Al9MoNb2 (C2/m), Nb_Al (q = 0) (site 3 of 5), 36-atom supercell, referenced to the pure elements / SevenNet-l3i5 (machine-learned potential) / formation energy 0.53 eV
Li2O4S (Cmcm), V_Li (q = 0) (4-fold site), 42-atom supercell, referenced to the pure elements / r2SCAN / formation energy 5.52 eV
AlB4Mn3 (Pmmm), V_Al (q = 0), 32-atom supercell, referenced to the pure elements / optPBE-vdW (remark: doubtful: it includes the strain energy of another functional's geometry) / formation energy 2.17 eV
SrCuAs (I41md), neutral Cu vacancy, 54-atom cell, from the pure elements / HSE06 (remark: doubtful: it includes the strain energy of another functional's geometry) / formation energy 0.82 eV
As4La2MgPd3 (P-4m2), V_Pd (q = 0) (4-fold site), 40-atom supercell, referenced to the pure elements / r2SCAN-L (remark: doubtful: it includes the strain energy of another functional's geometry) / formation energy 1.02 eV
Y3NiIn3Si2 (P31m), neutral Si interstitial, 27-atom cell, from the pure elements / PET-OMAD-S (machine-learned potential) / formation energy 2.43 eV
Br4Cl2Cs2Ru (I4/mmm), V_Cl (q = 0), 36-atom supercell, referenced to the pure elements / MS1 (remark: doubtful: it includes the strain energy of another functional's geometry) / formation energy 1.66 eV
Ir2La2P3Pt2 (I-4m2), V_P (q = 0) (4-fold site), 36-atom supercell, referenced to the pure elements / PET-MAD-S 1.6 (machine-learned potential) / formation energy 3.17 eV
IrNi3Sc2 (R-3m), V_Sc (q = 0), 24-atom supercell, referenced to the pure elements / r2SCAN+rVV10 / formation energy 2.66 eV
La2MnNZn (P4/mmm), V_La (q = 0), 30-atom supercell, referenced to the pure elements / PBEsol / formation energy 3.38 eV
NaO2Rb5Te (P4/mmm), V_Na (q = 0), 36-atom supercell, referenced to the pure elements / PBEsol / formation energy 2.12 eV
GaNb3Ru4 (R-3m), V_Nb (q = 0) (14-fold site), 32-atom supercell, referenced to the pure elements / BLYP (remark: doubtful: it includes the strain energy of another functional's geometry) / formation energy -0.03 eV